Calculations on Ga2Sb3N4As (Imm2) with DFT (PBEsol) yield a theoretical band gap Eg of 0.00 eV.